Compound  Symmetry  Method  Result
ErTaO4  P2/c  DFT-r2SCAN  C46 -3.3 GPa
Tl4SiS4  Cc  r2SCAN+rVV10  C11 31.2 GPa; C12 15.5 GPa; C13 22.9 GPa; C22 34.3 GPa; C23 16.9 GPa; C33 34.1 GPa
Li6Zr6HCl18  P1, no. 1  DFT-r2SCAN  C44 12.9 GPa; C55 15.2 GPa; C66 12.9 GPa; C14 0.2 GPa; C15 -0.1 GPa; C16 0.2 GPa
Pt3Cu3Al2  Pmmm  DFT-r2SCAN  C11 294 GPa; C12 150 GPa; C13 167 GPa; C22 286 GPa; C23 161 GPa; C33 253 GPa
La2RuIr3P4  P-4m2, no. 115  DFT-r2SCAN  C11 301 GPa; C12 133 GPa; C13 117 GPa; C33 284 GPa; C44 97.7 GPa; C66 99.7 GPa
NaP4N7  C2/c, no. 15  DFT-r2SCAN  C46 -11.2 GPa
EuPtSi  P213, no. 198  DFT-r2SCAN  C11 118 GPa; C12 80.2 GPa; C44 35.4 GPa
Ba3Al2Ge4  C2/m  DFT-r2SCAN  C46 -4.6 GPa
Ba2Zn3GaGe4  P-4m2, no. 115  DFT-r2SCAN  C11 92.0 GPa; C12 51.2 GPa; C13 36.7 GPa; C33 104 GPa; C44 52.6 GPa; C66 38.8 GPa
La5Si2Sb  I4/mcm, no. 140  DFT-r2SCAN  C11 107 GPa; C12 33.9 GPa; C13 35.1 GPa; C33 61.4 GPa; C44 23.2 GPa; C66 24.4 GPa
La4SnTe2Se  P2/m, no. 10  r2SCAN+rVV10  C11 99.2 GPa; C12 30.8 GPa; C13 46.8 GPa; C22 101 GPa; C23 47.4 GPa; C33 84.2 GPa
C12H12AgN3O5  P-1, no. 2  r2SCAN+rVV10  C45 -5.5 GPa; C46 0.7 GPa; C56 -3.6 GPa